formula & system & functional & remark & result \\
\hline
dissociation of adsorbed SiCl$_{4}$ into adsorbed SiCl$_{3}$ and Cl on the F-covered, Si-terminated Mo$_{3}$Si(110) surface (14.8 F nm⁻²) & 1.35 nm² surface supercell & r2SCAN+rVV10//rev-vdW-DF2 & the same calculation in rev-vdW-DF2 missed its lab check on clean surfaces' barriers; the surface itself rearranges; the layer has a lower arrangement that the search missed; the barrier may be too high, as the path starts above the reactants' lowest state; the layer rearranges into a higher form than its reference, and a lower one may exist; may include a further rebuilding of the surface; no saddle was found on the path & proposed-path barrier height above the adsorbed initial state 2.10 eV \\
reaction AlH(hfac)* → Al(hfac)* + H* on Ir(111) & hfac: hexafluoroacetylacetonate & optB88-vdW//rev-vdW-DF2 & the same calculation in rev-vdW-DF2 missed its lab check; a bond is so stretched that an adsorbate may be little more than its pieces; no saddle was found on the path & proposed-path barrier height above the adsorbed initial state 0.15 eV \\
reaction AlH2(Me-amd)* → AlH(Me-amd)* + H* on Al/Cu-terminated θ-CuAl2(101) & Me-amd: N,N'-dimethylacetamidinate & rev-vdW-DF2 & this method missed its lab check; no saddle, as the path falls straight to the products & proposed-path barrier height above the adsorbed initial state 0.24 eV; peak energy of the proposed reaction pathway with respect to the gaseous reactant -1.36 eV \\
reaction Co(CO)$_{3}$(NO)* → Co(CO)$_{3}$* + NO* on Co/Si-terminated CoSi(100) precovered with 2.6 N(CH$_{3}$)$_{2}$ per nm² & 1.17 nm² surface supercell & optB88-vdW//rev-vdW-DF2 & the same calculation in rev-vdW-DF2 missed its lab check on clean surfaces' barriers; a pose with a barely broken bond is lower; an adsorbed state may be short-lived; it may split as it lands; the layer rearranges into a higher form than its reference, and a lower one may exist; no saddle, as the path falls straight to the products; the top lies below the separated reactants or products & proposed-path barrier height above the adsorbed initial state -0.02 eV \\
the reaction Ta(CH3)3Cl2* → Ta(CH3)2Cl2* + CH3* on Si-terminated TaSi2(10-12) precovered with 11.8 Si per nm² & 1.53 nm² cell & r2SCAN+rVV10//rev-vdW-DF2 & the same calculation in rev-vdW-DF2 missed its lab check on clean surfaces' barriers; the surface itself rearranges; no saddle, as the path falls straight to the products; further bonds break past the saddle; the top lies below the separated reactants or products & proposed-path barrier height above the adsorbed initial state -0.35 eV; peak energy of the proposed reaction pathway with respect to the gaseous reactant -1.08 eV \\
the reaction SiI3N(CH3)2* → SiI2N(CH3)2* + I* on Si-terminated Mo5Si3(110) & - & RPBE//rev-vdW-DF2 & no saddle was found on the path; the reactant is unbound in this method, so this means little & proposed-path barrier height above the adsorbed initial state 0.05 eV \\
Al(CH3)Cl2* dissociation into AlCl2* and CH3* on Co(0001) & - & r2SCAN+rVV10//rev-vdW-DF2 & the same calculation in rev-vdW-DF2 missed its lab check; a bond is so stretched that an adsorbate may be little more than its pieces; the barrier may be far too high, as the path may not begin at the reactant's lowest pose; no saddle, as the path falls straight to the products & proposed-path barrier height above the adsorbed initial state 0.37 eV \\
reaction H$_{2}$O$_{2}$* → 2 OH* on Mo(110) precovered with 2.3 (EtCp) per nm² & 1.75 nm² surface supercell & optB88-vdW//rev-vdW-DF2 & the same calculation in rev-vdW-DF2 missed its lab check on clean surfaces' barriers; an adsorbed state may be short-lived; no saddle, as the path falls straight to the products & proposed-path barrier height above the adsorbed initial state 0.01 eV \\
reaction Ni(CH$_{2}$CHCH$_{2}$)$_{2}$* → Ni(CH$_{2}$CHCH$_{2}$)* + CH$_{2}$CHCH$_{2}$* on Ni/Si-terminated NiSi(111) precovered with 2.6 N(CH$_{3}$)$_{2}$ per nm² & 1.16 nm² surface supercell & optB88-vdW//rev-vdW-DF2 & the same calculation in rev-vdW-DF2 missed its lab check on clean surfaces' barriers; the layer rearranges into a higher form than its reference, and a lower one may exist; no saddle was found on the path & proposed-path barrier height above the adsorbed initial state 0.40 eV \\
reaction Al(CH3)2Cl* → Al(CH3)Cl* + CH3* on Al-terminated γ-TiAl(110) precovered with 3.7 CH3CH(CH3)O per nm² & 1.37 nm² surface supercell & rev-vdW-DF2 & this method missed its lab check on clean surfaces' barriers; an adsorbed state may be short-lived; the layer rearranges into a higher form than its reference, and a lower one may exist; the search may have missed a lower arrangement of the layer; no saddle, as the path falls straight to the products & proposed-path barrier height above the adsorbed initial state 0.24 eV \\
formation of MoN* and PF$_{3}$* from MoN(PF$_{3}$)* on the Mo/N-terminated (001) facet of β-phase Mo$_{2}$N & - & RPBE//rev-vdW-DF2 & a ligand is bound by another atom than usual; no saddle was found on the path & proposed-path barrier height above the adsorbed initial state 0.07 eV \\
the reaction Al(CH3CH(CH2)CH3)2I* → Al(CH3CH(CH2)CH3)2* + I* on Al-terminated Al3Ti(110) & - & rev-vdW-DF2 & this method missed its lab check; no saddle, as the path falls straight to the products; further bonds break past the saddle; the top lies below the separated reactants or products & proposed-path barrier height above the adsorbed initial state -0.01 eV \\
Al(CH$_{3}$)$_{3}$* dissociation into Al(CH$_{3}$)$_{2}$* and CH$_{3}$* on F-precovered Ru(0001) (11.8 F/nm²) & 1.02 nm² surface supercell & rev-vdW-DF2 & this method missed its lab check on clean surfaces' barriers; it may split as it lands; no saddle, as the path falls straight to the products; the top lies below the separated reactants or products & proposed-path barrier height above the adsorbed initial state -0.10 eV \\
reaction Al(Me-amd)(C2H5)2* → Al(Me-amd)(C2H5)* + C2H5* on Al/Cu-terminated η2-CuAl(001) (axes b < c < a) & Me-amd: N,N'-dimethylacetamidinate & r2SCAN+rVV10//rev-vdW-DF2 & the same calculation in rev-vdW-DF2 missed its lab check; no saddle was found on the path & proposed-path barrier height above the adsorbed initial state 0.17 eV; peak energy of the proposed reaction pathway with respect to the gaseous reactant -1.80 eV \\
reaction Ru(chd)(CO)3* → Ru(cyclo[CH2CHCHCHCHCH])(CO)3* + H* on Al-terminated RuAl(100) precovered with 4.3 C2H5 per nm² & 1.61 nm² cell, chd: 1,3-cyclohexadiene & r2SCAN+rVV10//rev-vdW-DF2 & the same calculation in rev-vdW-DF2 missed its lab check on clean surfaces' barriers; the barrier may be too high, as the path starts above the reactants' lowest state; no saddle was found on the path & proposed-path barrier height above the adsorbed initial state 2.31 eV; peak energy of the proposed reaction pathway with respect to the gaseous reactant 1.49 eV \\
reaction Zr(N(CH3)2)3(Cp)* → Zr(CH3NCH2)(N(CH3)2)2(Cp)* + H* on Si-terminated ZrSi2(021) (axes c < a < b) & - & RPBE//rev-vdW-DF2 & no saddle was found on the path; the reactant is unbound in this method, so this means little & proposed-path barrier height above the adsorbed initial state 1.17 eV \\
AlCl3F* → AlCl2F* + Cl* on the Al-terminated D0₂₃ ZrAl3(110) surface & - & optB88-vdW//rev-vdW-DF2 & the same calculation in rev-vdW-DF2 missed its lab check; no saddle, as the path falls straight to the products; the top lies below the separated reactants or products & proposed-path barrier height above the adsorbed initial state -0.09 eV \\
reaction AlH3(N(CH3)3)* → AlH3* + N(CH3)3* on Al/Rh-terminated RhAl(110) precovered with 3.0 PF3 per nm² & 1.01 nm² surface supercell & optB88-vdW//rev-vdW-DF2 & the same calculation in rev-vdW-DF2 missed its lab check on clean surfaces' barriers; no saddle, and the path may rise further & proposed-path barrier height above the adsorbed initial state 1.32 eV; peak energy of the proposed reaction pathway with respect to the gaseous reactant -1.63 eV \\
the reaction Co(CO)4* → Co(CO)3* + CO* on Al/Co-terminated CoAl(110) precovered with 4.4 CO per nm² & 0.91 nm² cell & optB88-vdW//rev-vdW-DF2 & the same calculation in rev-vdW-DF2 missed its lab check on clean surfaces' barriers; an adsorbed state may be short-lived; it may split as it lands; no saddle, as the path falls straight to the products & proposed-path barrier height above the adsorbed initial state 0.14 eV \\
elementary reaction MoF$_{5}$* → MoF$_{4}$* + F* on Si-terminated MoSi$_{2}$(112) (tetragonal phase) at a preadsorbed Si coverage of 16.9 nm⁻² & 1.24 nm² surface supercell & optB88-vdW//rev-vdW-DF2 & the same calculation in rev-vdW-DF2 missed its lab check on clean surfaces' barriers; the surface itself rearranges; the layer rearranges into a lower form than its reference; an adsorbed state may be short-lived; a ligand has nearly left the adsorbed molecule; the layer has a lower arrangement that the search missed; counts from the reactant's rearranged layer; no saddle, as the path falls straight to the products & proposed-path barrier height above the adsorbed initial state 0.02 eV \\
reaction Co(Me-amd)2* → Co(Me-amd)* + Me-amd* on Si-terminated CoSi2(111) precovered with 5.4 CH3 per nm² & 1.49 nm² cell, Me-amd: N,N'-dimethylacetamidinate & r2SCAN+rVV10//rev-vdW-DF2 & the same calculation in rev-vdW-DF2 missed its lab check on clean surfaces' barriers; the surface itself rearranges; an adsorbed state may be short-lived; the barrier may be far too high, as the path may not begin at the reactant's lowest pose; the barrier may be far too high, as the top wasn't joined to the reactant; no saddle, as the path falls straight to the products; may be bound too weakly, as this method favours another spin & proposed-path barrier height above the adsorbed initial state 0.44 eV \\
reaction Al(CH$_{3}$)$_{3}$* → Al(CH$_{3}$)$_{2}$* + CH$_{3}$* on Al/Ir-terminated IrAl(110) precovered with 2.9 PF$_{3}$ per nm² & 1.02 nm² surface supercell & r2SCAN+rVV10//rev-vdW-DF2 & the same calculation in rev-vdW-DF2 missed its lab check on clean surfaces' barriers; a bond is so stretched that an adsorbate may be little more than its pieces; an adsorbed state may be short-lived; no saddle, as the path falls straight to the products & proposed-path barrier height above the adsorbed initial state 0.02 eV \\
dissociation step *Hf(NH)I$_{3}$ → *HfI$_{3}$ + *NH on the (100) facet of HfN terminated by both Hf and N & - & r2SCAN+rVV10//rev-vdW-DF2 & the same calculation in rev-vdW-DF2 missed its lab check; no saddle was found on the path & proposed-path barrier height above the adsorbed initial state 2.45 eV \\
BHF$_{2}$* dissociation to BF$_{2}$* + H* at the (111) surface of platinum & - & optB88-vdW//rev-vdW-DF2 & the same calculation in rev-vdW-DF2 missed its lab check; no saddle was found on the path; the top lies below the separated reactants or products & proposed-path barrier height above the adsorbed initial state -0.06 eV; peak energy of the proposed reaction pathway with respect to the gaseous reactant -0.20 eV \\
step Zn(N,N'-dimethylacetamidinate)(C$_{2}$H$_{5}$)* → Zn(C$_{2}$H$_{5}$)* + N,N'-dimethylacetamidinate* on Ni(111) & Me-amd: N,N'-dimethylacetamidinate & rev-vdW-DF2 & this method missed its lab check; no saddle was found on the path & proposed-path barrier height above the adsorbed initial state 0.00 eV; peak energy of the proposed reaction pathway with respect to the gaseous reactant -2.53 eV \\
reaction AlH3(N(CH3)3)* → AlH3* + N(CH3)3* on Rh(111) precovered with 2.5 Me-amd per nm² & 1.57 nm² cell, Me-amd: N,N'-dimethylacetamidinate & r2SCAN+rVV10//rev-vdW-DF2 & the same calculation in rev-vdW-DF2 missed its lab check on clean surfaces' barriers; it may split as it lands; no saddle, and the path may rise further; the slab's lower magnetic state isn't used & proposed-path barrier height above the adsorbed initial state 1.41 eV \\
the reaction SiHCl3* → SiCl3* + H* on Si-terminated C54-TiSi2(111) precovered with 1.7 C6H6 per nm² & 1.82 nm² cell & r2SCAN+rVV10//rev-vdW-DF2 & the same calculation in rev-vdW-DF2 missed its lab check on clean surfaces' barriers; an adsorbed state may be short-lived; no saddle, as the path falls straight to the products & proposed-path barrier height above the adsorbed initial state 0.03 eV \\
dissociation of adsorbed Si$_{2}$H$_{6}$ into adsorbed SiH$_{3}$SiH$_{2}$ and H on the I-covered, Si-terminated NbSi$_{2}$(10$\bar{1}$2) surface (5.2 I nm⁻²) & 1.53 nm² surface supercell & r2SCAN+rVV10//rev-vdW-DF2 & the same calculation in rev-vdW-DF2 missed its lab check on clean surfaces' barriers; the surface itself rearranges; an adsorbed state may be short-lived; the layer rearranges into a higher form than its reference, and a lower one may exist; no saddle, as the path falls straight to the products; the top lies below the separated reactants or products & proposed-path barrier height above the adsorbed initial state -0.04 eV \\